Calculated properties

CaMg₃Sb₂N₆ (P1) / DFT (LDA) / calculated band-gap energy 1.58 eV
magnesium cyanamide (R3̄m), -0.8% uniaxial strain along [11-20] / HLE16 / calculated band-gap energy 4.46 eV
Ti₄MoCu₃ (P4/mmm), on the lattice of Ti4MoRu3 / DFT-r2SCAN / calculated band-gap energy 0.00 eV
stannite CZTS / vdW-DF3-opt2 / calculated band-gap energy 0.00 eV
Zn₃CdSSe₂Te (Cm) / DFT (LDA) / calculated band-gap energy 0.55 eV
Ca₂Rh₃Cu (R3̄m) / r²SCAN+rVV10 / calculated band-gap energy 0.00 eV
Ga6PAs5 (P3m1) / HSE03 / calculated band-gap energy 1.28 eV
Cu₂TiS₃ (C2/m) / HISS+SOC / calculated band-gap energy 1.46 eV
Zn5Se4Te (I-4m2) / DFT-HSE06 / calculated band-gap energy 2.00 eV
MoNi₂ (C2/c) / AM05 / calculated band-gap energy 0.00 eV
YSi₂TaO₈ (I4̄m2) / GW (G₀W₀@r²SCAN) / calculated band-gap energy 5.49 eV
ζ′-Au₅Sn, +1.5% uniaxial strain along [0001], other dimensions held / HISS / calculated band-gap energy 0.00 eV [lab value: unstrained Au5Sn (R32): band gap = 0 eV (a metal, no gap)]
chalcopyrite zinc tin nitride / GLLB-SC / calculated band-gap energy 0.70 eV
Pt₂CuAl (Cmmm) / DFT-r2SCAN / calculated band-gap energy 0.00 eV
TiSnS₃Te (P3m1) / DFT (LDA) / calculated band-gap energy 0.00 eV
K₂CaTe₂ (Ibam) / DFT-r2SCAN / calculated band-gap energy 2.77 eV
ZrCdNAs (R3̄m), on the lattice of ThCdNAs / DFT-HSE06 (remark: doubtful) / calculated band-gap energy 0.24 eV
Sr₂TlTaO₆ (Fm3̄m) / DFT-HSE06 / calculated band-gap energy 4.49 eV
Ba₂AuAs (Fm3̄m) / PBEsol+SOC / calculated band-gap energy 0.47 eV
Zn₃Hg₂Te₅ (R3m) / DFT-HSE06 / calculated band-gap energy 0.95 eV
BiSbSTe₂ (Cm), +1% uniaxial strain along [010] / LMBJ / calculated band-gap energy 0.69 eV
Hf₂Al (I4/mmm) / DFT-PBEsol / calculated band-gap energy 0.00 eV
Mg₃HgS₄ (P4̄3m), +2% biaxial strain in the (110) plane / DD-r²SCANH+SOC / calculated band-gap energy 3.47 eV
Sc₆InBi₂S₃ (C2/m), on the lattice of Sc6InGa2S3 / DFT-HSE06 / calculated band-gap energy 0.00 eV